DFT results

DFT-PBEsol run on rhombohedral Hf3W3Sb2 (R32), Ge incorporated on the Sb sublattice, with 25% germanium finished: average DOS within approximately ±0.4 eV of the Fermi level = 0.600 states/eV per atom
PBE+D3(BJ) run on trigonal ZrSnS3Te (P3m1), Bi incorporated on the Sn sublattice (next to 6 S), substituted fraction x = 1/6 finished: average DOS within approximately ±0.4 eV of the Fermi level = 0.256 states/eV per atom
DFT-r2SCAN run on D023 ZrAl3 (I4/mmm), neutral Al vacancy (site 3 of 3), cell size N_atoms = 40 finished: average DOS within approximately ±0.4 eV of the Fermi level = 0.281 states/eV per atom
DFT-PBE run on Heusler LiAg2In (Fm-3m), Ga substituting for Li, 1 in 8 finished: average DOS within approximately ±0.4 eV of the Fermi level = 0.279 states/eV per atom
DFT-PBE run on orthorhombic ordered WGe0.5Si1.5 (Cmmm) finished: average DOS within approximately ±0.4 eV of the Fermi level = 0.167 states/eV per atom
DFT-PBEsol run on orthorhombic TaNbCN (Pmm2) finished: average DOS within approximately ±0.4 eV of the Fermi level = 0.522 states/eV per atom
DFT-PBEsol run on EuF2 (Fm-3m), S substituting for F, 1 in 16 finished: average DOS within approximately ±0.4 eV of the Fermi level = 0.385 states/eV per atom, spin polarization near EF = 98.77 %, total spin magnetic moment of the cell = 55 μ_B, max. atomic spin moment ms = 6.596 μ_B
DFT-PBE run on hexagonal WVS2Se2 (P-6m2), P incorporated on the Se sublattice, substituted fraction x = 1/8 finished: average DOS within approximately ±0.4 eV of the Fermi level = 0.338 states/eV per atom, spin polarization near EF = 6.97 %, max. atomic spin moment ms = 0.838 μ_B
SCAN run on PtPdSi2 (Cc) finished: average DOS within approximately ±0.4 eV of the Fermi level = 0.246 states/eV per atom
DFT (LDA) run on AuAg3 (Cmmm), neutral N interstitial, 32-atom cell (remark: doubtful) finished: average DOS within approximately ±0.4 eV of the Fermi level = 0.301 states/eV per atom
optB86b-vdW run on cubic Al (Fm-3m) (remark: doubtful: the k-mesh, or the interpolation on it, may be too coarse) finished: average DOS within approximately ±0.4 eV of the Fermi level = 0.417 states/eV per atom
DFT-PBEsol run on rhombohedral MgMn4O8 (R-3m), neutral Mg-on-Mn antisite defect (site 2 of 2), cell size N_atoms = 26 (remark: doubtful) finished: average DOS within approximately ±0.4 eV of the Fermi level = 0.230 states/eV per atom, spin polarization near EF = -96.33 %
DFT-r2SCAN run on TaWS4, La substituting for Ta in a sheet, 1 in 6 finished: average DOS within approximately ±0.4 eV of the Fermi level = 0.300 states/eV per atom
DFT (LDA) run on rhombohedral Ag3Ga (R-3m) finished: average DOS within approximately ±0.4 eV of the Fermi level = 0.328 states/eV per atom
DFT (LDA) run on orthorhombic ordered Zr0.5Ti0.5Si (Pmn21) finished: average DOS within approximately ±0.4 eV of the Fermi level = 0.386 states/eV per atom
rev-vdW-DF2 run on hexagonal ZrCl3 (P63/mcm) (remark: doubtful) finished: average DOS within approximately ±0.4 eV of the Fermi level = 0.710 states/eV per atom
DFT-PBEsol run on Ba2TiNbO6 (P4/mmm), neutral Ba vacancy, 30-atom cell (remark: doubtful: the average over energy may be far from the value at the Fermi level itself, and can even change the other way) finished: average DOS within approximately ±0.4 eV of the Fermi level = 0.134 states/eV per atom
DFT-PBE run on B2 RhAl (Pm-3m) finished: average DOS within approximately ±0.4 eV of the Fermi level = 0.303 states/eV per atom
DFT-PBEsol run on TiNbO4 (Pc) finished: average DOS within approximately ±0.4 eV of the Fermi level = 0.511 states/eV per atom
rev-vdW-DF2 run on ScVS2Se2 (P3m1), Br substituting for S (next to 3 V), 1 in 8 finished: average DOS within approximately ±0.4 eV of the Fermi level = 0.505 states/eV per atom, spin polarization near EF = -14.58 %, total spin magnetic moment of the cell = 2.708 μ_B, max. atomic spin moment ms = 0.670 μ_B
r2SCAN+rVV10 run on tetragonal Sr5Si2Se (P4/mmm), La incorporated on the Sr sublattice (4-fold site), with 20% lanthanum finished: average DOS within approximately ±0.4 eV of the Fermi level = 0.569 states/eV per atom
DFT-r2SCAN run on trigonal MnFeNi (P3m1) finished: average DOS within approximately ±0.4 eV of the Fermi level = 1.272 states/eV per atom
rev-vdW-DF2 run on NbS2 (P63/mmc), neutral H interstitial, 24-atom cell (remark: doubtful) finished: average DOS within approximately ±0.4 eV of the Fermi level = 0.565 states/eV per atom
DFT-PBEsol run on tetragonal PdTe (P42/m), neutral Te vacancy, cell size N_atoms = 32 finished: average DOS within approximately ±0.4 eV of the Fermi level = 0.381 states/eV per atom